formula, case, theory, remark, result
isolated neutral Co–Ni diatomic system, "lowest electronic state found, head-on collision, by centre-of-mass energy", scalar-relativistic PBE0, not checked against measurements, internuclear separation at closest approach for E = 1000 eV 0.523 Å; internuclear separation at closest approach for E = 3000 eV 0.3733 Å
an isolated pair of neutral H and K atoms, "lowest electronic state found, head-on collision, by centre-of-mass energy", scalar-relativistic PBE0, not checked against measurements, internuclear separation at closest approach for E = 1000 eV 0.1303 Å; internuclear separation at closest approach for E = 3000 eV 0.0615 Å
isolated neutral He–Li diatomic system, "lowest electronic state found, head-on collision, by centre-of-mass energy", scalar-relativistic MP2, not checked against measurements, internuclear separation at closest approach for E = 1 eV 1.293 Å; internuclear separation at closest approach for E = 3 eV 1.026 Å; internuclear separation at closest approach for E = 10 eV 0.770 Å; internuclear separation at closest approach for E = 30 eV 0.542 Å; internuclear separation at closest approach for E = 100 eV 0.304 Å; internuclear separation at closest approach for E = 300 eV 0.1512 Å
isolated neutral Be–Cr diatomic system, "lowest electronic state found, head-on collision, by centre-of-mass energy", scalar-relativistic LDA, not checked against measurements, internuclear separation at closest approach for E = 1 eV 1.641 Å; internuclear separation at closest approach for E = 3 eV 1.441 Å; internuclear separation at closest approach for E = 10 eV 1.121 Å; internuclear separation at closest approach for E = 30 eV 0.883 Å; internuclear separation at closest approach for E = 100 eV 0.662 Å; internuclear separation at closest approach for E = 300 eV 0.4596 Å
an isolated pair of neutral Au atoms, "lowest electronic state found, head-on collision, by centre-of-mass energy", scalar-relativistic ωB97M-V, not checked against measurements, internuclear separation at closest approach for E = 1 eV 2.039 Å; internuclear separation at closest approach for E = 3 eV 1.950 Å; internuclear separation at closest approach for E = 10 eV 1.780 Å; internuclear separation at closest approach for E = 30 eV 1.565 Å; internuclear separation at closest approach for E = 100 eV 1.295 Å; internuclear separation at closest approach for E = 300 eV 1.041 Å
isolated neutral Cu–Se diatomic system, "lowest electronic state found, head-on collision, by centre-of-mass energy", scalar-relativistic PBE0, not checked against measurements, internuclear separation at closest approach for E = 1000 eV 0.574 Å; internuclear separation at closest approach for E = 3000 eV 0.3998 Å
isolated neutral Se–Rh diatomic system, "lowest electronic state found, head-on collision, by centre-of-mass energy", scalar-relativistic PBE0, not checked against measurements, internuclear separation at closest approach for E = 1 eV 1.737 Å; internuclear separation at closest approach for E = 3 eV 1.674 Å; internuclear separation at closest approach for E = 10 eV 1.536 Å; internuclear separation at closest approach for E = 30 eV 1.349 Å; internuclear separation at closest approach for E = 100 eV 1.110 Å; internuclear separation at closest approach for E = 300 eV 0.883 Å
an isolated pair of neutral H and Ru atoms, "lowest electronic state found, head-on collision, by centre-of-mass energy", scalar-relativistic MP2, not checked against measurements, internuclear separation at closest approach for E = 1 eV 1.096 Å; internuclear separation at closest approach for E = 3 eV 1.027 Å; internuclear separation at closest approach for E = 10 eV 0.886 Å; internuclear separation at closest approach for E = 30 eV 0.712 Å; internuclear separation at closest approach for E = 100 eV 0.512 Å; internuclear separation at closest approach for E = 300 eV 0.3422 Å
isolated neutral Sb–La diatomic system, "lowest electronic state found, head-on collision, by centre-of-mass energy", scalar-relativistic ωB97M-V, not checked against measurements, internuclear separation at closest approach for E = 1 eV 2.176 Å; internuclear separation at closest approach for E = 3 eV 2.087 Å; internuclear separation at closest approach for E = 10 eV 1.896 Å; internuclear separation at closest approach for E = 30 eV 1.636 Å; internuclear separation at closest approach for E = 100 eV 1.306 Å; internuclear separation at closest approach for E = 300 eV 1.016 Å
an isolated pair of neutral Be and O atoms, "lowest electronic state found, head-on collision, by centre-of-mass energy", scalar-relativistic ωB97M-V, not checked against measurements, internuclear separation at closest approach for E = 1000 eV 0.1801 Å; internuclear separation at closest approach for E = 3000 eV 0.0913 Å
isolated neutral V–Ni diatomic system, "lowest electronic state found, head-on collision, by centre-of-mass energy", scalar-relativistic CCSD(T), "not checked against measurements; less sure, as one determinant describes the pair poorly", internuclear separation at closest approach for E = 1 eV 1.597 Å
isolated neutral S–Mo diatomic system, "lowest electronic state found, head-on collision, by centre-of-mass energy", scalar-relativistic LDA, not checked against measurements, internuclear separation at closest approach for E = 1000 eV 0.537 Å; internuclear separation at closest approach for E = 3000 eV 0.3661 Å
an isolated pair of neutral Si and Sr atoms, "lowest electronic state found, head-on collision, by centre-of-mass energy", scalar-relativistic Hartree-Fock, not checked against measurements, internuclear separation at closest approach for E = 1 eV 2.284 Å; internuclear separation at closest approach for E = 3 eV 2.093 Å; internuclear separation at closest approach for E = 10 eV 1.693 Å; internuclear separation at closest approach for E = 30 eV 1.363 Å; internuclear separation at closest approach for E = 100 eV 1.047 Å; internuclear separation at closest approach for E = 300 eV 0.753 Å
an isolated pair of neutral Zr and Pd atoms, "lowest electronic state found, head-on collision, by centre-of-mass energy", scalar-relativistic CCSD(T), not checked against measurements, internuclear separation at closest approach for E = 1 eV 1.774 Å; internuclear separation at closest approach for E = 3 eV 1.704 Å; internuclear separation at closest approach for E = 10 eV 1.561 Å; internuclear separation at closest approach for E = 30 eV 1.373 Å; internuclear separation at closest approach for E = 100 eV 1.131 Å; internuclear separation at closest approach for E = 300 eV 0.911 Å
isolated neutral Kr–Te diatomic system, "lowest electronic state found, head-on collision, by centre-of-mass energy", scalar-relativistic LDA, not checked against measurements, internuclear separation at closest approach for E = 1000 eV 0.687 Å; internuclear separation at closest approach for E = 3000 eV 0.4824 Å
isolated neutral Ge–Sr diatomic system, "lowest electronic state found, head-on collision, by centre-of-mass energy", scalar-relativistic Hartree-Fock, not checked against measurements, internuclear separation at closest approach for E = 1 eV 2.322 Å; internuclear separation at closest approach for E = 3 eV 2.138 Å; internuclear separation at closest approach for E = 10 eV 1.766 Å; internuclear separation at closest approach for E = 30 eV 1.432 Å; internuclear separation at closest approach for E = 100 eV 1.109 Å; internuclear separation at closest approach for E = 300 eV 0.841 Å